Ga4AlP5 [I-4m2] by PBE => elastic tensor component C13 54.32 GPa, elastic tensor component C33 125.1 GPa, elastic tensor component C44 63.41 GPa, Poisson's ratio (Voigt–Reuss–Hill average) 0.234, empirically estimated Vickers hardness 7.598 GPa, polycrystalline longitudinal sound velocity 6.292 km/s
dizirconium silicide [R-3m] by PBE => elastic tensor component C13 77.95 GPa, elastic tensor component C33 141.3 GPa, elastic tensor component C44 70.08 GPa
CdZn4SSe4 [R3m] by PBE => elastic tensor component C13 36.13 GPa, elastic tensor component C33 98.18 GPa, elastic tensor component C44 16.51 GPa, Poisson's ratio (Voigt–Reuss–Hill average) 0.337, polycrystalline longitudinal sound velocity 4.065 km/s, polycrystalline transverse sound velocity 2.017 km/s
Al2SeS [R3m] by LDA => elastic tensor component C13 12.85 GPa, elastic tensor component C33 40.48 GPa, elastic tensor component C44 11.25 GPa
In2ClBr [P4/mmm] by WC => elastic tensor component C13 25.11 GPa, elastic tensor component C33 43.81 GPa, elastic tensor component C44 10.75 GPa, Poisson's ratio (Voigt–Reuss–Hill average) 0.353, polycrystalline longitudinal sound velocity 2.955 km/s, polycrystalline transverse sound velocity 1.409 km/s
La2ReO5 [P4/n] by r²SCAN+D3(BJ) => elastic tensor component C13 89.59 GPa, elastic tensor component C33 163.8 GPa, elastic tensor component C44 59.75 GPa, Poisson's ratio (Voigt–Reuss–Hill average) 0.309, polycrystalline longitudinal sound velocity 5.242 km/s, polycrystalline transverse sound velocity 2.756 km/s
Sb2Te2S [R3m] by LDA => elastic tensor component C13 34.08 GPa, elastic tensor component C33 63.08 GPa, elastic tensor component C44 43.13 GPa, Poisson's ratio (Voigt–Reuss–Hill average) 0.252
La2YAlO6 [R-3] by LDA => elastic tensor component C13 102.5 GPa, elastic tensor component C33 268.1 GPa, elastic tensor component C44 34.15 GPa, Poisson's ratio (Voigt–Reuss–Hill average) 0.373, polycrystalline longitudinal sound velocity 5.978 km/s, polycrystalline transverse sound velocity 2.692 km/s
TiNbC2 [P4/mmm] by PBEsol => elastic tensor component C13 122.4 GPa, elastic tensor component C33 644.8 GPa, elastic tensor component C44 185.2 GPa, Poisson's ratio (Voigt–Reuss–Hill average) 0.209, polycrystalline longitudinal sound velocity 9.434 km/s, polycrystalline transverse sound velocity 5.719 km/s
Al3As2Sb [I-4m2] by PBE+D4 => elastic tensor component C13 48.75 GPa, elastic tensor component C33 96.85 GPa, elastic tensor component C44 46.69 GPa, Poisson's ratio (Voigt–Reuss–Hill average) 0.264, empirically estimated Vickers hardness 5.527 GPa, polycrystalline longitudinal sound velocity 5.389 km/s
zirconium nitride [P63/mmc], lattice parameters set to NbN values by PBEsol => elastic tensor component C13 276.8 GPa, elastic tensor component C33 724.5 GPa, elastic tensor component C44 191.8 GPa, Poisson's ratio (Voigt–Reuss–Hill average) 0.286, polycrystalline longitudinal sound velocity 9.120 km/s, polycrystalline transverse sound velocity 4.993 km/s; vs measured: unstrained ZrN (Fm-3m): Poisson's ratio 0.25
HfZr2S5Se [P3m1] by PBE+D3(BJ) => elastic tensor component C13 8.98 GPa, elastic tensor component C33 45.41 GPa, elastic tensor component C44 12.75 GPa, Poisson's ratio (Voigt–Reuss–Hill average) 0.213